DFT results

HSE06 gives orthorhombic Ru6 Si1 V5 (010) [Cmmm] (6.3-Å-thick slab) a work function of 4.99 eV. PBEsol gives a neutral Ga-on-In antisite defect (GaIn) in rhombohedral As1 Ga3 In1 Sb3 [R3m] (32-atom supercell, referenced to the pure elements) a formation energy of -0.27 eV. r2SCAN0 predicts that Au substituting for V in NbVO5 [Pnma] (1 in 4) (remark: doubtful: the moment doesn't fit the electron count, so bands are partly filled on this k-mesh) has a calculated gap between filled and empty levels of 0.000 eV, a net spin moment of the cell of 1 μB and a largest spin moment on one atom of 0.639 μB. r2SCAN+SOC gives Nb3Rh [Pm-3n] a density of states within about 0.4 eV of the Fermi level of 0.819 states/eV per atom. BLYP predicts that ThCr2Si2-type SrCo2Si2 (100) (3.9-Å-thick slab) has a density of states within about 0.2 eV of the Fermi level of 1.169 states/eV per atom. optPBE-vdW predicts that monoclinic Ca1 Pb2 Sr1 Te4 [P2/m] has a calculated widest gap near the Fermi level of 1.562 eV and a calculated gap between filled and empty levels of 1.562 eV. PET-OMAD-S+D3(BJ) (machine-learned potential) gives monoclinic As3 Ga1 In4 Sb2 (010) [Cm] (6.6-Å-thick slab) a surface energy of 0.73 J/m2. r2SCAN predicts that rhombohedral I12 Ni1 Sc7 [R-3] has a largest spin moment on one atom of 0.577 μB. HLE17 predicts that a neutral W-on-Se antisite defect (WSe) (site 2 of 4) in orthorhombic Mo2 Nb1 Se8 W1 [Imm2] (calculated in a cell of 24 atoms) has a density of states within about 0.4 eV of the Fermi level of 0.489 states/eV per atom. r2SCAN gives As substituting for S (AsS) in monoclinic Ba1 Li2 S1 Se3 Si1 [Cm] (1 in every 8 substituted) a calculated widest gap near the Fermi level of 1.649 eV and a calculated gap between filled and empty levels of 0.457 eV. r2SCAN predicts that cubic Cu1 La1 Ni1 Y1 [F-43m] has a lattice constant a of 7.015 Å, a density of 6.736 g/cm³, a mean distance to the nearest neighbour of 3.038 Å and a shortest distance between two atoms of 3.038 Å. HSE06 gives S substituting for O (SO) (site 4 of 4) in triclinic La2 O4 Zn1 [P-1] (1 in every 16 substituted) a calculated widest gap near the Fermi level of 4.339 eV and a calculated gap between filled and empty levels of 4.339 eV. MS2 predicts that Si substituting for O in RuO2 [P42/mnm] (1 in 16) has a density of states within about 0.4 eV of the Fermi level of 0.589 states/eV per atom. HSE06+D3(BJ) gives trigonal Mo1 S7 Te1 W3 [P3m1] a calculated widest gap near the Fermi level of 0.733 eV and a calculated gap between filled and empty levels of 0.733 eV. PBEsol gives a neutral Co-site vacancy (VCo) (site 6 of 6) in monoclinic Co3 Cu2 [Cm] (calculated in a cell of 30 atoms) a density of states within about 0.4 eV of the Fermi level of 1.005 states/eV per atom, a spin polarisation near the Fermi level of -62.91 %, a net spin moment of the cell of 27.17 μB and a largest spin moment on one atom of 1.667 μB. LDA predicts that monoclinic Pb2 Se1 Sn2 Te3 (010) [C2/m] (11.1-Å-thick slab) has an electron affinity of 4.58 eV. r2SCAN predicts that monoclinic As3 Mo2 (100) [P21/m] (12.0-Å-thick slab) has a work function of 5.18 eV. HSE06 predicts that tetragonal C5 Ta3 V2 [I4/mmm] has a density of states within about 0.2 eV of the Fermi level of 0.395 states/eV per atom. r2SCAN gives Pb substituting for Al (PbAl) in purple plague (AuAl2) (1 in every 16 substituted) a density of states within about 0.4 eV of the Fermi level of 0.268 states/eV per atom. PBEsol gives Li substituting for Mg (LiMg) (site 1 of 3) in monoclinic Mg3 O4 Zn1 [Cm] (1 in every 12 substituted) a calculated widest gap near the Fermi level of 2.556 eV and a calculated gap between filled and empty levels of 0.000 eV. OFR2 predicts that cubic O16 Sr15 Ta1 [Im-3m] has a calculated widest gap near the Fermi level of 3.049 eV and a calculated gap between filled and empty levels of 0.000 eV. r2SCAN predicts that a neutral Zr-site vacancy (VZr) (site 2 of 5) in tetragonal Ga1 In3 Zr12 [P4/mmm] (32-atom supercell, referenced to the pure elements) has a formation energy of 1.48 eV. r2SCAN predicts that a neutral Zn-site vacancy (VZn) (site 2 of 6) in monoclinic Se1 Te7 Zn8 [Cm] (calculated in a cell of 32 atoms) has a mean outward shift of the defect site's first shell of neighbours of -0.114 Å and a largest shift of a host atom of 0.207 Å. HISS gives FeSO4 [Pmn21] (remark: not the ground state) a calculated band gap of 5.78 eV. v2-sregTM predicts that the (001) surface of layered perovskite Sr2RuO4 [I4/mmm] (12.7 Å film) has a work function of 2.63 eV. r2SCAN gives a neutral Se-on-Ag antisite defect (SeAg) in orthorhombic Ag1 Se1 Te1 Y1 [Cmm2] (calculated in a cell of 32 atoms) a mean outward shift of the defect site's first shell of neighbours of 0.245 Å and a largest shift of a host atom of 0.980 Å. WC gives the (001) surface of rock-salt KBr [Fm-3m] (16.4 Å film) an electron affinity of 1.58 eV. In experiments on KBr (Fm-3m), the electron affinity is 0.8 eV. r2SCAN gives tetragonal Ag2 I4 Te1 (100) [I4/m] (8.0-Å-thick slab) a surface energy of 0.18 J/m2. LDA predicts that monoclinic Co2 Ga4 Zr3 [C2/m] has a density of states within about 0.2 eV of the Fermi level of 0.670 states/eV per atom. PBEsol gives orthorhombic Al1 In2 Sb3 (010) [Imm2] (6.8-Å-thick slab) a surface energy of 0.49 J/m2. HSE12 gives Bi substituting for Ni (BiNi) in hexagonal Al1 La3 Ni1 S7 [P63] (1 in every 4 substituted) (remark: not the ground state) a calculated gap between filled and empty levels of 2.197 eV, a net spin moment of the cell of 5 μB and a largest spin moment on one atom of 1.593 μB. optB86b-vdW gives Ti3Ta4NbC4 [P3m1] a density of states within about 0.4 eV of the Fermi level of 0.679 states/eV per atom.